Computed values

tetragonal Mg2Pd9Au (P4/mmm) | r2SCAN | number of electrons in occupied 4d states per Pd atom 9.4 | centroid of the occupied Pd 4d PDOS (E_F = 0) -2.47 eV | number of electrons in occupied 5d states per Au atom 9.7 | centroid of the occupied Au 5d PDOS (E_F = 0) -4.18 eV
monoclinic PbTi(PO4)2 (C2/c) | r2SCAN with spin–orbit coupling | spin splitting of the valence band 0.00 meV | valence-band spin-splitting constant 0.00 eV Å | conduction band spin-splitting energy 0.00 meV | linear spin-splitting coefficient of the conduction band 0.00 eV Å
orthorhombic Sr2Ir2Zn (Immm) | r2SCAN | net spin moment 0.14 Bohr magnetons per atom
tetragonal barium tantalum oxynitride (P4mm) | r2SCAN with spin–orbit coupling | spin splitting of the valence band 62 meV | conduction band spin-splitting energy 0.00 meV | linear spin-splitting coefficient of the conduction band 0.14 eV Å
LiBaCeTe3 (Cmcm) | r2SCAN+rVV10 | magnitude of the Ce spin magnetic moment with spin-orbit coupling 1.04 Bohr magnetons
monoclinic CaPtZn11 (C2/m) | r2SCAN | width of the hyperbolic frequency range 0.00 eV | mean interband ε″ (800–2500 nm) 60
orthorhombic Y2MnB10 (Pbam) | r2SCAN | rigidity modulus 111 GPa | modulus of elasticity in tension 277 GPa | Poisson's ratio (μ) 0.25 | ρ_calc 4.36 g/cm3 | B 185 GPa | universal elastic anisotropy (A_U) 1.0
Sr4GeAs4 (P42/nmc) | r2SCAN+rVV10 | mean atomic volume 29.0 Å3/atom
orthorhombic NiHfTe2 (Cmce) | r2SCAN+rVV10 | computed SOC-corrected band gap 0.00 eV
tetragonal Ti2V2Ir (I4/mmm) | r2SCAN | logarithmic volume derivative of the magnetic moment 9.04 | B 161 GPa
tetragonal BaScGa (P4/nmm) | r2SCAN | E_f -0.45 eV per atom
tetragonal ScZr2In (I4/mmm) | r2SCAN | Zr quadrupolar coupling constant C_Q (absolute value) 5.68 MHz | highest ν_NQR(Zr) 1.70 MHz | principal component of the electric field gradient at the indium site 1.84 ×10²¹ V/m² | indium electric field gradient (EFG) asymmetry parameter 0.00 | In quadrupolar coupling constant C_Q (absolute value) 34.4 MHz | highest ν_NQR(In) 5.73 MHz
tetragonal RbLiZnO2 (I-4m2) | r2SCAN shifted to the HSE06 gap | n_∞ 1.76 | ε_∞ 3.09 | refractive index n (λ = 589 nm) 1.79 | Δn (long-wavelength limit) 0.034 | optical anisotropy Δn (589 nm) 0.037 | V_d 31
orthorhombic Y2Ru2Ir3B4 (Fmmm), 99Ru Mössbauer spectroscopy | r2SCAN | chemical isomer shift of Ru relative to ruthenium metal -0.31 mm/s | ruthenium nuclear quadrupole coupling e²Qq 0.37 mm/s | principal component of the electric field gradient at the ruthenium site 4.76 ×10²¹ V/m² | ruthenium electric field gradient (EFG) asymmetry parameter 0.61
C4H16Cd2O15S (C2/c) | r2SCAN+rVV10 | number of electrons in occupied 2p states per O atom 4.9 | centroid of the occupied O 2p PDOS (E_VBM = 0) -3.18 eV | number of electrons in occupied 3p states per S atom 1.2 | centroid of the occupied S 3p PDOS (E_VBM = 0) -5.92 eV
PdAs2 (Pnnm) | r2SCAN | Pd 4d partial density of states at the Fermi level per eV per Pd atom 0.14 | As 4s partial density of states at the Fermi level per eV per As atom 0.038 | As 4p partial density of states at the Fermi level per eV per As atom 0.26